{"formula": "Ta5Cu", "sg": "C2/m", "xc": "DFT (PBEsol)", "remark": "without LO-TO splitting", "top zone-centre optical mode [cm-1]": 219}
{"formula": "hexagonal close-packed Ni", "xc": "MEAM (force field)", "remark": "without LO-TO splitting", "top zone-centre optical mode [cm-1]": 310}
{"formula": "Ti4Co3IrP4", "sg": "P-43m", "xc": "PET-OMat-S (machine-learned potential)", "remark": "without LO-TO splitting", "top zone-centre optical mode [cm-1]": 410}
{"formula": "C5FeSe5", "sg": "C2/c", "xc": "rVV10", "remark": "without LO-TO splitting", "top zone-centre optical mode [cm-1]": 1171}
{"formula": "NaInTiF6", "sg": "P312", "xc": "DFT (PBEsol)", "remark": "without LO-TO splitting", "top zone-centre optical mode [cm-1]": 569}
{"formula": "TaAg3Al2", "sg": "P63/mmc", "xc": "DFT (PBEsol)", "remark": "without LO-TO splitting", "top zone-centre optical mode [cm-1]": 307}
{"formula": "Fe10CoPt", "sg": "P-1", "xc": "PET-OMat-S (machine-learned potential)", "remark": "without LO-TO splitting", "top zone-centre optical mode [cm-1]": 306}
{"formula": "Ga4BN2P3", "sg": "R3m", "xc": "PET-OMAD-S (machine-learned potential)", "remark": "without LO-TO splitting", "top zone-centre optical mode [cm-1]": 806}
{"formula": "Hf2ZrGeO8", "sg": "I-42m", "xc": "DFT (PBEsol)", "remark": "without LO-TO splitting", "top zone-centre optical mode [cm-1]": 739}
{"formula": "Sc2TiPd", "sg": "P4/mmm", "xc": "DFT (PBEsol)", "remark": "without LO-TO splitting", "top zone-centre optical mode [cm-1]": 241}
{"formula": "BaHTeI", "sg": "P63mc", "xc": "DFT (PBEsol)", "remark": "without LO-TO splitting", "top zone-centre optical mode [cm-1]": 2061}
{"formula": "WMo3", "sg": "P2/m", "xc": "PET-OMat-S (machine-learned potential)", "remark": "without LO-TO splitting", "top zone-centre optical mode [cm-1]": 250}
{"formula": "ZrTa2W8", "sg": "C2/m", "xc": "PET-MAD-S 1.6 (machine-learned potential)", "remark": "without LO-TO splitting", "top zone-centre optical mode [cm-1]": 225}
{"formula": "CaPdSnGe", "sg": "R3m", "xc": "PET-MAD-S 1.6 (machine-learned potential)", "remark": "without LO-TO splitting", "top zone-centre optical mode [cm-1]": 183}
{"formula": "AgInSb", "sg": "I4mm", "xc": "DFT (PBEsol)", "remark": "without LO-TO splitting", "top zone-centre optical mode [cm-1]": 106}
{"formula": "HfZrNi4", "sg": "F-43m", "xc": "DFT (PBEsol)", "remark": "without LO-TO splitting", "top zone-centre optical mode [cm-1]": 351}
{"formula": "BaMgZn5P2", "sg": "P4/mmm", "xc": "MACE-MPA-0 (machine-learned potential)", "remark": "without LO-TO splitting", "top zone-centre optical mode [cm-1]": 251}
{"formula": "Ti3Mo5", "sg": "Cmmm", "xc": "EAM (force field)", "remark": "without LO-TO splitting", "top zone-centre optical mode [cm-1]": 304}
{"formula": "Ca5Cd", "sg": "C2/m", "xc": "PET-OMat-S (machine-learned potential)", "remark": "without LO-TO splitting", "top zone-centre optical mode [cm-1]": 158}
{"formula": "RuP4", "sg": "C2221", "xc": "DFT (PBEsol)", "remark": "without LO-TO splitting", "top zone-centre optical mode [cm-1]": 523}
{"formula": "Co4CdIn3", "sg": "P4/mmm", "xc": "DFT (PBEsol)", "remark": "without LO-TO splitting", "top zone-centre optical mode [cm-1]": 218}
{"formula": "CdGePBi", "sg": "I212121", "xc": "PET-OMat-S (machine-learned potential)", "remark": "without LO-TO splitting", "top zone-centre optical mode [cm-1]": 300}
{"formula": "NaScTe2", "sg": "R-3m", "xc": "DFT (PBEsol)", "remark": "without LO-TO splitting", "top zone-centre optical mode [cm-1]": 244}
{"formula": "Sr2InBi5", "sg": "I4/mmm", "xc": "DFT (PBEsol)", "remark": "without LO-TO splitting", "top zone-centre optical mode [cm-1]": 125}